DFT results

We ran MACE-MPA-0+D3(BJ) (machine-learned potential) on Ga2PAs (space group P3m1) (+2.4% biaxial strain in the (0001) plane) and found that its energy relative to the unstrained cell is 12.84 meV/atom and its mean in-plane stress, positive in tension is 3.824 GPa.
When orthorhombic TiZrSrBaO6 (space group Pmm2, #25) ([001] axis strained uniaxially by -1.5%) is calculated with MACE-MPA-0 (machine-learned potential), the energy relative to the unstrained cell is 1.368 meV/atom and the uniaxial stress, positive in tension is -2.156 GPa.
We ran SevenNet-l3i5 (machine-learned potential) on C54 TiSi2 (biaxially strained by +3% in the (010) plane) and found that its energy relative to the unstrained cell is 23.30 meV/atom and its mean in-plane stress, positive in tension is 8.128 GPa.
When a two-dimensional crystal of SnZrSe4 (biaxial strain ε_∥ = -1.5%) is calculated with r²SCAN, the energy relative to the unstrained cell is 5.012 meV/atom and the mean in-plane stress, positive in tension is -1.214 N/m.
We ran GGA-PBE on orthorhombic ordered W0.5Mo0.5O3 (space group Cmm2, #35) (+2% [100] uniaxial strain, lateral dimensions fixed) and found that its energy relative to the unstrained cell is 3.119 meV/atom and its uniaxial stress, positive in tension is 3.752 GPa.
We ran GGA-PBEsol on rhombohedral Ga2YLaO6 (space group R32, #155) (+2% [0001] uniaxial strain, lateral dimensions fixed) and found that its energy relative to the unstrained cell is 3.731 meV/atom and its uniaxial stress, positive in tension is 5.558 GPa.
We ran GGA-PBE on monoclinic In4NPAs2 (space group Pm, #6) ([010] axis strained uniaxially by -1.2%) and found that its energy relative to the unstrained cell is 0.959 meV/atom and its uniaxial stress, positive in tension is -0.970 GPa.
We ran GGA-PBEsol on In2TaVO8 (space group Amm2) (+1.2% uniaxial strain along [010]) and found that its energy relative to the unstrained cell is 0.795 meV/atom and its uniaxial stress, positive in tension is 1.537 GPa.
When tetragonal ScCsBr2Cl (space group P4/mmm, #123) (biaxially strained by +2.25% in the (110) plane) is calculated with PET-MAD-S 1.6 (machine-learned potential), the energy relative to the unstrained cell is 5.172 meV/atom and the mean in-plane stress, positive in tension is 1.184 GPa.
When CuIn5O8 (space group F-43m) (+0.5% uniaxial strain along [001]) is calculated with MACE-MPA-0 (machine-learned potential), the energy relative to the unstrained cell is 0.098 meV/atom and the uniaxial stress, positive in tension is 0.449 GPa.
When orthorhombic WVN2 (space group Pmn21, #31) (biaxially strained by +4.5% in the (001) plane) is calculated with PET-OMat-S (machine-learned potential), the energy relative to the unstrained cell is 31.10 meV/atom and the mean in-plane stress, positive in tension is 9.862 GPa.
When hexagonal La2O3 (biaxially strained by +1% in the (0001) plane) is calculated with PBE+D3(BJ), the energy relative to the unstrained cell is 2.303 meV/atom and the mean in-plane stress, positive in tension is 2.211 GPa.